Relaxed structures from a DFT study of As on O's site in Zn2SnO4 (P4122)

They can include metastable forms and reference structures, such as a clean host or a free molecule. Learned potentials proposed many of the starting structures, and made any amorphous part.

A periodic cell (AsO159Sn40Zn80, charge +2, atomic moments summing to 0.7 μB), relaxed in r2SCAN:
280
Lattice="6.133 12.266 -8.6148 6.133 12.266 8.6148 12.266 -6.133 -8.6148" pbc="T T T"
Zn 17.023 6.096 -15.164
O 18.325 7.703 -15.134
O 16.758 5.997 -13.149
O 16.762 9.348 -13.07
O 16.827 3.187 -13.025
Sn 15.285 4.621 -13.006
O 13.855 6.082 -12.894
Zn 18.398 10.852 -12.917
O 13.835 9.329 -12.849
O 19.956 9.288 -12.77
Zn 16.2 7.658 -12.32
O 15.207 4.549 -10.911
O 15.171 10.677 -10.869
Zn 13.651 0.006 -10.766
Sn 13.698 3.067 -10.768
O 12.339 4.58 -10.827
Zn 13.616 6.142 -10.79
Sn 13.606 9.241 -10.772
O 12.282 10.748 -10.832
O 18.464 10.662 -10.805
Zn 19.772 12.265 -10.777
O 12.331 1.567 -10.714
O 15.206 1.594 -10.684
As 17.921 7.284 -10.718
O 12.276 7.704 -10.698
O 15.027 7.73 -10.732
Sn 19.893 9.216 -10.682
O 18.453 13.811 -10.722
O 21.324 13.825 -10.699
Zn 16.857 4.428 -9.844
Zn 10.704 4.571 -9.703
Zn 10.676 10.719 -9.676
Zn 16.818 10.739 -9.714
O 17.115 6.482 -9.183
O 13.842 0.065 -8.666
O 13.863 2.946 -8.701
O 13.958 6.196 -8.677
Sn 15.358 7.652 -8.676
O 7.722 9.042 -8.698
O 13.855 9.089 -8.7
O 7.699 12.324 -8.662
O 13.836 12.332 -8.674
O 19.972 12.308 -8.679
O 19.969 15.165 -8.71
Zn 12.269 -4.757 -8.618
O 10.719 0.053 -8.561
Zn 12.275 1.373 -8.616
Sn 15.336 1.44 -8.615
O 10.729 6.185 -8.567
Zn 12.293 7.482 -8.617
Sn 9.219 7.555 -8.625
O 10.699 12.332 -8.553
O 16.832 12.321 -8.557
Zn 18.404 13.635 -8.616
Zn 12.266 13.65 -8.615
Sn 15.338 13.704 -8.619
Sn 21.474 13.686 -8.629
O 10.709 2.927 -8.539
O 10.703 9.057 -8.543
O 16.866 9.084 -8.517
O 16.829 15.191 -8.535
Zn 18.677 7.565 -8.221
Zn 7.695 10.691 -7.559
Zn 19.934 16.82 -7.57
Zn 13.83 -1.551 -7.535
Zn 7.709 4.569 -7.539
Zn 13.843 4.584 -7.53
Zn 13.818 10.739 -7.533
Zn 19.993 10.759 -7.481
O 9.322 -4.535 -6.554
O 15.559 7.64 -6.608
O 9.364 7.7 -6.554
O 21.615 13.813 -6.556
Sn 10.828 -3.042 -6.518
Zn 10.902 0.01 -6.455
O 9.359 1.578 -6.548
O 12.222 1.566 -6.517
O 15.484 1.612 -6.55
Sn 10.851 3.071 -6.469
Zn 10.894 6.131 -6.464
O 6.091 7.68 -6.525
O 12.242 7.693 -6.544
Sn 4.715 9.171 -6.483
Sn 10.854 9.192 -6.482
Zn 10.896 12.27 -6.466
Zn 17.029 12.28 -6.456
O 9.336 13.844 -6.534
O 12.207 13.837 -6.513
O 15.48 13.836 -6.547
O 18.346 13.829 -6.522
Sn 10.833 15.336 -6.459
Sn 16.97 15.33 -6.465
Zn 17.007 18.381 -6.475
O 9.331 -1.554 -6.404
O 12.216 -1.567 -6.397
O 6.098 4.569 -6.397
O 9.355 4.555 -6.382
O 12.228 4.572 -6.415
O 15.513 4.621 -6.381
Sn 16.957 9.238 -6.437
O 6.086 10.678 -6.422
O 9.347 10.68 -6.402
O 12.211 10.702 -6.408
O 15.462 10.677 -6.375
O 18.352 10.702 -6.394
O 21.58 16.745 -6.444
O 12.199 16.843 -6.406
O 15.467 16.814 -6.387
O 18.341 16.831 -6.407
O 18.334 7.708 -6.347
Zn 17 6.187 -6.231
Zn 13.834 1.537 -5.39
Zn 7.719 1.574 -5.387
Zn 7.709 7.671 -5.405
Zn 13.834 7.674 -5.396
Zn 7.686 13.815 -5.397
Zn 13.832 13.821 -5.395
Zn 19.965 13.802 -5.403
Zn 19.906 19.961 -5.438
O 10.709 -0.078 -4.351
O 4.566 3.202 -4.367
O 10.703 3.205 -4.398
O 16.837 3.211 -4.404
O 4.585 6.071 -4.358
O 10.715 6.071 -4.372
O 10.702 9.326 -4.412
O 16.81 9.333 -4.382
Sn 9.213 10.808 -4.351
O 10.697 12.197 -4.366
O 16.839 12.203 -4.365
O 10.681 15.461 -4.386
O 16.825 15.472 -4.396
O 10.69 18.33 -4.361
O 16.826 18.336 -4.373
Zn 6.119 -1.36 -4.32
Sn 9.173 -1.409 -4.333
O 7.681 -0.046 -4.258
Sn 9.211 4.698 -4.311
Sn 15.328 4.673 -4.282
Zn 6.151 4.76 -4.299
Zn 12.272 4.752 -4.313
O 13.849 6.066 -4.265
O 16.832 6.051 -4.252
Sn 15.331 10.84 -4.3
Zn 6.139 10.894 -4.342
Zn 12.273 10.884 -4.317
Zn 18.409 10.897 -4.286
O 13.83 12.206 -4.258
O 19.98 12.204 -4.25
Sn 9.198 16.945 -4.296
Zn 12.267 17.02 -4.308
Sn 15.326 16.958 -4.319
Zn 18.382 17.03 -4.312
O 13.83 18.337 -4.261
O 13.828 -0.088 -4.247
O 7.72 3.209 -4.224
O 13.853 3.187 -4.232
O 7.715 6.077 -4.249
O 7.729 9.326 -4.245
O 13.862 9.32 -4.245
O 19.992 9.351 -4.201
O 7.712 12.204 -4.22
O 19.942 15.443 -4.232
O 13.841 15.464 -4.229
Zn 4.578 1.553 -3.206
Zn 10.71 1.56 -3.245
Zn 4.579 7.683 -3.244
Zn 10.72 7.686 -3.248
Zn 16.849 7.71 -3.179
Zn 10.753 13.814 -3.249
Zn 16.85 13.83 -3.241
Zn 10.712 19.95 -3.236
Zn 16.813 19.945 -3.24
O 9.114 10.646 -2.252
Zn 7.52 0.019 -2.156
Sn 13.689 3.047 -2.158
Sn 7.572 3.066 -2.155
O 15.182 4.533 -2.224
O 2.937 4.567 -2.216
O 6.196 4.565 -2.201
O 9.065 4.554 -2.242
O 12.325 4.553 -2.219
Zn 13.634 6.119 -2.156
Sn 7.596 9.147 -2.188
Sn 13.704 9.187 -2.17
O 6.254 10.686 -2.243
O 12.339 10.692 -2.229
O 15.193 10.681 -2.241
O 18.464 10.704 -2.205
Zn 13.652 12.264 -2.152
Sn 13.715 15.323 -2.158
O 9.083 16.801 -2.212
O 12.337 16.822 -2.214
O 15.201 16.817 -2.248
Zn 13.648 18.39 -2.158
O 2.926 1.578 -2.06
O 6.196 1.571 -2.093
O 9.067 1.576 -2.076
Zn 7.514 6.114 -2.149
O 6.189 7.695 -2.099
O 9.078 7.689 -2.077
O 12.326 7.692 -2.114
O 15.186 7.7 -2.073
O 18.475 7.705 -2.091
Sn 19.843 9.211 -2.13
Zn 7.805 12.156 -2.089
O 12.335 13.828 -2.089
O 15.207 13.836 -2.076
O 12.323 19.951 -2.105
O 15.186 19.964 -2.077
Sn 13.695 21.449 -2.148
O 9.105 13.823 -2.032
Zn 4.588 4.579 -1.061
Zn 10.705 4.57 -1.087
Zn 16.834 4.558 -1.08
Zn 10.764 10.683 -1.065
Zn 16.837 10.719 -1.092
Zn 10.751 16.84 -1.064
O 1.578 2.93 -0.067
O 7.714 2.927 -0.085
O 7.699 6.188 -0.055
O 13.821 6.185 -0.062
O 7.716 9.06 -0.107
O 13.831 9.056 -0.097
O 13.856 12.319 -0.061
O 13.865 15.188 -0.085
O 13.853 18.445 -0.06
Sn 3.065 1.435 0.01
O 10.698 6.183 0.046
O 16.823 6.193 0.033
Zn 6.145 7.5 0.001
Zn 12.255 7.504 -0.021
Sn 9.202 7.554 -0.002
Sn 15.314 7.563 -0.007
O 16.812 9.056 0.049
O 7.789 12.321 -0.007
Zn 12.325 13.649 0.028
Sn 9.316 13.697 0.033
Sn 15.357 13.694 -0.006
O 7.777 15.182 0.008
Zn 12.282 19.753 -0.004
O 4.552 2.932 0.091
O 4.572 6.207 0.067
O 4.553 9.099 0.068
O 10.683 9.053 0.081
O 10.764 12.3 0.068
O 10.738 15.201 0.109
O 10.709 18.446 0.055
O 10.701 21.304 0.066
Zn 7.683 4.566 1.071
Zn 7.715 10.661 1.098
Zn 13.817 10.701 1.06
O 6.078 7.736 2.088
O 9.329 7.712 2.064
O 12.181 7.686 2.076
Sn 4.71 9.235 2.137
O 9.366 13.841 2.097
O 12.226 13.826 2.114
Zn 4.76 6.151 2.167
Sn 10.825 9.194 2.152
O 9.338 10.682 2.247
O 12.209 10.685 2.209
O 6.041 10.785 2.154
Zn 10.914 12.261 2.183
Sn 10.868 15.336 2.189
Zn 10.896 18.391 2.154
O 3.194 4.548 2.255
O 9.363 16.813 2.262
Zn 7.694 7.682 3.226
Zn 7.781 13.828 3.34
O 10.689 9.332 4.223
Sn 9.202 10.818 4.321
Zn 6.143 10.856 4.342
O 10.684 12.21 4.26
Sn 9.22 16.971 4.333
O 7.698 9.337 4.386
O 7.695 12.183 4.377
O 6.195 10.687 6.426
O 9.05 10.676 6.384
Zn 7.509 12.257 6.478

A periodic cell (AsO159Sn40Zn80, charge +5), relaxed in r2SCAN with forces of up to 0.12 eV/Å left:
280
Lattice="6.133 12.266 -8.6148 6.133 12.266 8.6148 12.266 -6.133 -8.6148" pbc="T T T"
Zn 16.972 6.03 -15.237
O 18.339 7.684 -14.489
O 16.839 3.231 -13.004
O 16.763 9.012 -12.999
Sn 15.283 4.576 -12.935
O 13.971 6.152 -12.95
O 16.82 6.246 -12.925
Zn 18.473 10.991 -12.931
O 13.972 9.169 -12.813
As 17.969 7.625 -12.711
Zn 15.306 7.592 -12.443
O 15.179 4.576 -10.889
O 15.176 10.637 -10.857
O 18.462 10.579 -10.881
O 12.284 10.719 -10.859
Zn 13.639 0.002 -10.769
O 12.315 4.563 -10.843
Zn 19.82 12.33 -10.801
O 12.308 1.556 -10.698
O 15.181 1.59 -10.691
Sn 13.672 3.045 -10.75
O 12.283 7.692 -10.696
Sn 13.602 9.23 -10.66
O 18.465 13.812 -10.743
O 21.337 13.86 -10.695
Zn 13.547 6.091 -10.617
O 15.045 7.695 -10.586
Zn 10.684 4.551 -9.669
Zn 16.846 4.58 -9.707
Zn 10.663 10.703 -9.686
Zn 16.834 10.68 -9.685
Zn 12.25 -4.773 -8.846
O 13.825 0.057 -8.659
O 13.836 2.93 -8.693
O 7.712 9.064 -8.695
O 13.829 12.31 -8.689
O 19.976 12.297 -8.721
O 19.972 15.18 -8.706
Zn 12.259 1.364 -8.598
Sn 15.329 1.439 -8.616
O 10.703 6.176 -8.556
O 13.837 6.18 -8.6
O 16.883 6.233 -8.625
Zn 12.257 7.492 -8.561
Sn 9.207 7.56 -8.621
Sn 15.331 7.557 -8.567
O 13.841 9.069 -8.631
O 10.691 12.322 -8.577
O 16.837 12.303 -8.596
O 7.66 12.363 -8.622
Zn 12.27 13.637 -8.629
Zn 18.395 13.629 -8.635
Sn 15.334 13.686 -8.632
Sn 21.467 13.699 -8.626
O 10.692 0.012 -8.513
O 10.693 2.896 -8.519
O 16.872 9.015 -8.549
O 10.696 9.061 -8.533
O 16.829 15.175 -8.548
Zn 18.429 7.497 -8.421
Zn 13.844 -1.562 -7.561
Zn 7.7 10.7 -7.554
Zn 19.924 16.817 -7.566
Zn 7.694 4.566 -7.546
Zn 13.815 4.552 -7.49
Zn 13.827 10.736 -7.51
Zn 19.954 10.749 -7.509
O 9.395 -4.599 -6.579
O 15.481 1.586 -6.551
O 9.347 7.707 -6.552
O 9.438 13.836 -6.585
O 15.486 13.829 -6.564
Sn 10.802 -3.037 -6.538
O 9.341 1.534 -6.526
O 12.201 1.536 -6.487
Zn 10.875 6.113 -6.454
O 6.087 7.705 -6.511
O 12.203 7.686 -6.499
O 15.493 7.712 -6.523
Sn 4.708 9.165 -6.485
Sn 10.841 9.189 -6.467
Zn 10.936 12.261 -6.491
Zn 17.016 12.27 -6.469
O 12.239 13.836 -6.535
O 18.347 13.821 -6.546
O 21.592 13.862 -6.55
Sn 16.976 15.321 -6.477
Sn 10.901 15.356 -6.504
Zn 16.954 18.361 -6.499
Zn 10.882 0.01 -6.441
Sn 10.826 3.051 -6.448
O 9.332 4.531 -6.378
O 12.196 4.545 -6.391
O 15.481 4.569 -6.382
Zn 17.003 6.133 -6.423
O 18.333 7.708 -6.444
Sn 16.962 9.221 -6.448
O 6.057 10.722 -6.375
O 9.33 10.689 -6.373
O 12.203 10.7 -6.394
O 15.478 10.697 -6.384
O 18.34 10.707 -6.421
O 15.483 16.81 -6.389
O 18.356 16.837 -6.389
O 21.629 16.84 -6.362
O 12.24 16.86 -6.419
O 9.321 -1.643 -6.313
O 12.211 -1.63 -6.34
Zn 19.828 19.94 -5.689
Zn 7.668 1.577 -5.404
Zn 13.844 1.601 -5.406
Zn 7.718 7.635 -5.407
Zn 13.814 7.693 -5.372
Zn 13.851 13.823 -5.396
Zn 19.933 13.789 -5.403
Zn 8.145 13.806 -5.247
O 4.543 3.212 -4.406
O 10.677 3.174 -4.384
O 16.828 3.215 -4.402
O 4.563 6.082 -4.38
O 10.69 6.054 -4.362
O 16.831 6.062 -4.355
O 10.709 9.323 -4.393
O 16.825 9.364 -4.391
O 10.666 12.222 -4.366
O 16.836 12.215 -4.367
O 10.69 15.461 -4.42
O 16.829 15.465 -4.404
Sn 9.284 17.017 -4.352
O 16.859 18.341 -4.38
O 10.762 18.368 -4.395
Sn 9.118 -1.404 -4.274
Zn 6.049 -1.35 -4.308
O 10.694 -0.153 -4.327
O 7.634 -0.077 -4.267
O 13.885 -0.045 -4.258
Zn 6.129 4.747 -4.317
Sn 9.192 4.678 -4.31
Sn 15.33 4.697 -4.308
Zn 12.26 4.753 -4.31
O 7.694 6.057 -4.256
O 13.831 6.071 -4.258
Zn 6.206 10.678 -4.334
Sn 9.241 10.782 -4.315
Zn 12.278 10.891 -4.313
Sn 15.335 10.85 -4.308
Zn 18.394 10.901 -4.309
O 13.828 12.213 -4.253
O 19.961 12.211 -4.251
Zn 12.316 17.027 -4.32
Sn 15.348 16.96 -4.312
Zn 18.372 17.012 -4.305
O 13.864 18.345 -4.254
O 7.695 3.189 -4.233
O 13.847 3.208 -4.226
O 7.734 9.311 -4.232
O 13.856 9.346 -4.229
O 19.98 9.359 -4.234
O 7.69 12.198 -4.197
O 7.786 15.466 -4.172
O 13.855 15.467 -4.228
O 19.927 15.457 -4.226
Zn 16.834 7.702 -3.295
Zn 10.79 13.833 -3.263
Zn 4.57 1.573 -3.247
Zn 10.69 1.561 -3.217
Zn 4.561 7.647 -3.21
Zn 10.709 7.662 -3.236
Zn 16.84 13.826 -3.24
Zn 10.729 19.978 -3.244
Zn 16.814 19.954 -3.245
O 6.224 10.743 -2.255
O 9.176 16.914 -2.253
Sn 7.552 3.063 -2.163
Sn 13.695 3.075 -2.16
O 9.048 4.535 -2.245
O 2.923 4.567 -2.241
O 6.18 4.564 -2.224
O 12.319 4.562 -2.211
O 15.188 4.566 -2.234
Zn 7.498 6.115 -2.164
Zn 13.631 6.124 -2.184
O 18.479 7.703 -2.203
Sn 7.571 9.16 -2.156
Sn 13.706 9.207 -2.167
Sn 19.846 9.218 -2.175
O 9.091 10.652 -2.245
O 12.337 10.706 -2.214
O 15.203 10.685 -2.233
O 18.464 10.7 -2.205
Zn 13.658 12.27 -2.156
Sn 13.725 15.327 -2.154
O 12.36 16.832 -2.223
O 15.215 16.809 -2.242
Zn 13.67 18.405 -2.16
Sn 13.699 21.461 -2.155
Zn 7.472 0.024 -2.148
O 9.039 1.545 -2.092
O 2.914 1.579 -2.081
O 6.17 1.569 -2.107
O 6.177 7.705 -2.112
O 9.057 7.698 -2.086
O 12.337 7.702 -2.11
O 15.207 7.716 -2.097
Zn 7.706 12.129 -2.087
O 8.98 13.823 -2.084
O 12.326 13.837 -2.086
O 15.2 13.823 -2.061
Sn 7.776 15.492 -2.101
O 12.327 19.964 -2.095
O 15.193 19.982 -2.071
Zn 16.845 4.536 -1.131
Zn 4.574 4.588 -1.094
Zn 10.689 4.55 -1.102
Zn 10.749 10.687 -1.071
Zn 16.849 10.741 -1.119
Zn 10.82 16.88 -1.042
O 1.526 2.891 -0.07
O 7.713 2.914 -0.097
O 7.679 6.19 -0.076
Zn 12.218 7.473 -0.076
Sn 15.325 7.548 -0.065
O 7.705 9.071 -0.103
O 13.887 9.057 -0.081
O 7.668 12.345 -0.095
O 7.638 15.146 -0.11
O 13.846 15.175 -0.081
O 13.841 18.452 -0.058
Sn 3.074 1.436 -0.028
O 4.559 6.2 0.044
O 10.672 6.166 0.027
O 13.839 6.187 -0.046
O 16.866 6.205 0.019
Zn 6.123 7.511 -0.01
Sn 9.183 7.548 -0.018
O 10.69 12.317 0.039
O 13.829 12.31 -0.047
Zn 12.274 13.641 -0.001
Sn 9.213 13.686 0.027
Sn 15.333 13.679 0.009
Zn 12.287 19.768 -0.007
O 4.545 2.938 0.059
O 16.91 8.992 0.075
O 4.546 9.079 0.062
O 10.67 9.053 0.057
O 10.643 15.203 0.062
O 10.712 18.479 0.073
O 10.683 21.344 0.081
Zn 7.717 4.57 1.044
Zn 7.671 10.68 1.076
Zn 13.783 10.707 1.055
O 9.313 7.713 2.048
O 12.108 7.678 1.988
Zn 4.793 6.158 2.123
O 6.085 7.726 2.074
Sn 4.704 9.213 2.138
Sn 10.775 9.209 2.118
O 12.186 13.825 2.079
O 9.314 13.852 2.064
Sn 10.825 15.338 2.145
O 3.213 4.534 2.217
O 6.067 10.725 2.187
O 9.319 10.709 2.213
O 12.205 10.665 2.224
Zn 10.887 12.265 2.155
O 9.331 16.826 2.22
O 12.201 16.826 2.189
Zn 10.9 18.396 2.151
Zn 7.683 7.684 3.225
Zn 7.702 13.829 3.279
O 10.691 9.344 4.198
O 10.656 12.223 4.233
Sn 9.176 10.824 4.292
Zn 6.127 10.876 4.306
O 7.687 12.194 4.346
Sn 9.198 16.977 4.296
O 7.706 9.333 4.385
O 6.207 10.711 6.411
O 9.05 10.696 6.369
Zn 7.544 12.258 6.418

A periodic cell (AsO159Sn40Zn80, charge +4, atomic moments summing to 0.7 μB), relaxed in r2SCAN:
280
Lattice="6.133 12.266 -8.6148 6.133 12.266 8.6148 12.266 -6.133 -8.6148" pbc="T T T"
Zn 16.969 6.026 -15.254
O 18.3 7.674 -14.592
O 16.841 3.237 -13.004
O 16.801 6.232 -12.964
O 16.765 9.017 -13.027
Sn 15.289 4.591 -12.938
O 13.966 6.161 -12.939
Zn 18.471 11 -12.939
As 17.986 7.613 -12.781
O 13.977 9.168 -12.812
Zn 15.328 7.603 -12.446
O 15.188 4.582 -10.888
O 15.167 10.647 -10.863
O 12.284 10.723 -10.856
O 18.43 10.682 -10.892
Zn 13.645 0.007 -10.766
O 12.318 4.57 -10.838
Zn 19.807 12.266 -10.765
O 12.314 1.564 -10.698
O 15.186 1.597 -10.688
Sn 13.68 3.057 -10.747
O 12.281 7.695 -10.694
Sn 13.602 9.232 -10.664
Sn 19.841 9.195 -10.707
O 18.465 13.806 -10.735
O 21.333 13.844 -10.691
Zn 13.556 6.098 -10.62
O 15.045 7.7 -10.59
Zn 10.682 4.556 -9.67
Zn 16.865 4.601 -9.702
Zn 10.661 10.707 -9.688
Zn 16.837 10.712 -9.702
Zn 12.247 -4.764 -8.838
O 13.832 0.06 -8.657
O 13.841 2.936 -8.691
O 7.71 9.067 -8.696
O 13.83 12.319 -8.684
O 19.968 12.32 -8.683
O 19.977 15.189 -8.707
Zn 12.267 1.366 -8.596
Sn 15.334 1.443 -8.611
O 10.703 6.181 -8.557
O 13.846 6.189 -8.6
O 16.897 6.25 -8.617
Zn 12.261 7.494 -8.56
Sn 9.205 7.561 -8.622
Sn 15.346 7.571 -8.571
O 16.863 9.046 -8.55
O 13.838 9.072 -8.634
O 10.69 12.326 -8.582
O 16.829 12.318 -8.58
O 7.657 12.366 -8.629
Zn 12.268 13.644 -8.626
Zn 18.393 13.636 -8.63
Sn 15.333 13.699 -8.621
Sn 21.466 13.699 -8.625
O 10.697 0.021 -8.52
O 10.703 2.904 -8.519
Zn 18.459 7.546 -8.472
O 10.693 9.063 -8.535
O 16.829 15.189 -8.539
Zn 7.702 10.704 -7.555
Zn 19.921 16.818 -7.565
Zn 13.854 -1.556 -7.543
Zn 7.696 4.571 -7.543
Zn 13.819 4.558 -7.491
Zn 13.83 10.739 -7.511
Zn 19.971 10.742 -7.507
O 9.372 -4.584 -6.596
Sn 10.789 -3.025 -6.56
O 9.345 7.711 -6.552
O 9.442 13.83 -6.595
O 15.482 13.842 -6.553
O 9.35 1.541 -6.528
O 12.211 1.545 -6.488
O 15.483 1.589 -6.549
Zn 10.875 6.118 -6.454
O 6.086 7.7 -6.514
O 12.202 7.69 -6.499
O 15.495 7.72 -6.524
O 18.339 7.717 -6.463
Sn 4.709 9.168 -6.485
Sn 10.838 9.194 -6.468
Sn 16.972 9.229 -6.456
Zn 10.933 12.262 -6.491
Zn 17.02 12.278 -6.467
O 12.238 13.84 -6.537
O 18.344 13.837 -6.534
O 21.597 13.864 -6.545
Sn 16.97 15.332 -6.468
Sn 10.894 15.362 -6.494
Zn 16.951 18.368 -6.494
O 12.196 -1.615 -6.363
Zn 10.887 0.02 -6.444
Sn 10.834 3.054 -6.448
O 9.338 4.536 -6.375
O 6.084 4.571 -6.407
O 12.198 4.554 -6.393
O 15.485 4.573 -6.385
Zn 17.023 6.146 -6.439
O 6.059 10.717 -6.381
O 9.33 10.689 -6.376
O 12.204 10.701 -6.401
O 15.479 10.704 -6.384
O 18.344 10.722 -6.408
O 15.475 16.821 -6.382
O 18.352 16.846 -6.384
O 21.622 16.837 -6.37
O 12.234 16.863 -6.409
O 9.307 -1.635 -6.325
Zn 19.825 19.941 -5.68
Zn 7.686 1.577 -5.394
Zn 13.853 1.584 -5.389
Zn 7.715 7.649 -5.403
Zn 13.822 7.692 -5.38
Zn 13.844 13.829 -5.391
Zn 19.938 13.793 -5.403
Zn 8.137 13.827 -5.27
O 4.558 3.221 -4.387
O 10.68 3.177 -4.383
O 16.825 3.213 -4.399
O 4.568 6.092 -4.372
O 10.694 6.058 -4.36
O 16.83 6.069 -4.362
O 10.705 9.323 -4.393
O 16.826 9.367 -4.394
O 10.679 12.219 -4.374
O 16.835 12.22 -4.363
O 10.685 15.44 -4.411
O 16.828 15.477 -4.395
O 10.73 18.335 -4.36
O 16.85 18.344 -4.374
Sn 9.125 -1.408 -4.284
Zn 6.051 -1.346 -4.304
O 7.638 -0.078 -4.261
O 10.683 -0.138 -4.346
O 13.887 -0.046 -4.256
Sn 9.195 4.683 -4.307
Sn 15.332 4.699 -4.313
Zn 6.133 4.76 -4.31
Zn 12.262 4.752 -4.309
O 7.701 6.067 -4.251
O 13.831 6.072 -4.261
Zn 6.21 10.697 -4.335
Sn 9.241 10.794 -4.315
Zn 12.277 10.897 -4.317
Sn 15.334 10.85 -4.313
Zn 18.398 10.908 -4.312
O 13.829 12.215 -4.255
Sn 9.246 16.966 -4.297
Zn 12.296 17.017 -4.306
Sn 15.336 16.965 -4.306
Zn 18.37 17.021 -4.298
O 7.703 3.194 -4.225
O 13.847 3.21 -4.229
O 7.733 9.319 -4.229
O 13.851 9.348 -4.235
O 19.986 9.365 -4.235
O 7.698 12.205 -4.228
O 19.968 12.22 -4.246
O 7.734 15.461 -4.232
O 13.849 15.471 -4.22
O 19.93 15.464 -4.224
O 13.848 18.346 -4.248
Zn 16.832 7.706 -3.299
Zn 4.576 1.576 -3.244
Zn 10.699 1.555 -3.213
Zn 4.566 7.657 -3.209
Zn 10.704 7.668 -3.238
Zn 10.769 13.817 -3.219
Zn 16.841 13.832 -3.238
Zn 10.718 19.967 -3.244
Zn 16.809 19.958 -3.24
O 6.234 10.771 -2.257
Sn 7.555 3.07 -2.157
Sn 13.694 3.057 -2.165
O 9.052 4.544 -2.242
O 2.926 4.573 -2.234
O 6.186 4.574 -2.217
O 12.323 4.557 -2.212
O 15.184 4.559 -2.239
Zn 7.502 6.128 -2.162
Zn 13.63 6.119 -2.187
O 18.474 7.714 -2.2
Sn 13.698 9.208 -2.175
Sn 19.845 9.224 -2.175
O 9.09 10.666 -2.245
O 12.333 10.708 -2.216
O 15.2 10.689 -2.238
O 18.465 10.71 -2.209
Zn 13.662 12.272 -2.155
O 9.058 16.79 -2.226
O 12.332 16.825 -2.21
O 15.204 16.82 -2.236
Zn 13.64 18.4 -2.156
Sn 13.692 21.466 -2.156
Zn 7.487 0.027 -2.141
O 2.914 1.585 -2.085
O 6.178 1.573 -2.103
O 9.045 1.555 -2.083
O 6.181 7.721 -2.107
O 9.054 7.711 -2.081
O 12.332 7.7 -2.111
O 15.2 7.716 -2.105
Sn 7.57 9.187 -2.148
Zn 7.718 12.19 -2.081
O 9.089 13.793 -2.058
O 12.345 13.829 -2.08
O 15.207 13.834 -2.06
Sn 13.716 15.332 -2.146
O 12.32 19.969 -2.096
O 15.186 19.985 -2.071
Zn 16.838 4.534 -1.135
Zn 4.578 4.592 -1.088
Zn 10.695 4.556 -1.099
Zn 10.744 10.703 -1.066
Zn 16.848 10.751 -1.127
Zn 10.734 16.844 -1.065
O 1.526 2.899 -0.071
O 7.711 2.924 -0.092
O 7.679 6.196 -0.072
O 13.828 6.186 -0.053
Zn 12.213 7.478 -0.075
Sn 15.315 7.55 -0.072
O 7.701 9.077 -0.096
O 13.878 9.062 -0.091
O 7.696 12.353 -0.066
O 13.858 15.184 -0.075
O 13.838 18.455 -0.057
Sn 3.07 1.439 -0.033
O 10.667 6.173 0.029
O 16.858 6.208 0.005
Zn 6.121 7.514 -0.002
Sn 9.179 7.559 -0.013
O 13.841 12.315 -0.046
Zn 12.285 13.645 0.011
Sn 9.24 13.708 0.029
Sn 15.34 13.689 0.007
O 7.722 15.184 -0.01
Zn 12.277 19.761 -0.012
O 4.544 2.941 0.063
O 4.56 6.202 0.052
O 16.896 9.004 0.052
O 4.55 9.088 0.063
O 10.666 9.06 0.061
O 10.713 12.313 0.07
O 10.703 15.198 0.09
O 10.702 18.466 0.056
O 10.686 21.342 0.08
Zn 7.705 4.578 1.054
Zn 7.675 10.702 1.073
Zn 13.774 10.711 1.052
O 12.105 7.681 1.992
O 6.074 7.717 2.086
O 9.307 7.714 2.056
Sn 4.705 9.216 2.141
Sn 10.774 9.213 2.125
O 9.353 13.848 2.085
O 12.209 13.827 2.102
Zn 10.897 18.389 2.142
O 3.212 4.533 2.243
Zn 4.769 6.153 2.155
O 6.07 10.723 2.192
O 9.319 10.707 2.221
O 12.209 10.662 2.235
Zn 10.894 12.273 2.163
Sn 10.847 15.341 2.164
O 9.355 16.838 2.237
Zn 7.672 7.689 3.234
Zn 7.715 13.846 3.253
O 10.69 9.345 4.205
O 10.661 12.223 4.245
Sn 9.175 10.832 4.294
Zn 6.126 10.889 4.302
O 7.688 12.209 4.342
Sn 9.206 16.983 4.304
O 7.703 9.34 4.388
O 6.202 10.716 6.407
O 9.044 10.702 6.371
Zn 7.531 12.269 6.415
